Crystal & Symmetry & Functional & Remark & Result \\
\hline
Si-II & - & LDA (VWN) & - & electronic DOS in a window of about ±0.2 eV centered on the Fermi energy 0.354 states/eV per atom; mean magnitude of the group velocity on the Fermi surface 12.78 10⁵ m/s \\
NaSn & P4/mmm, #123 & DFT-LDA & doubtful: the k-mesh, or the interpolation on it, may be too coarse & electronic DOS in a window of about ±0.2 eV centered on the Fermi energy 0.429 states/eV per atom \\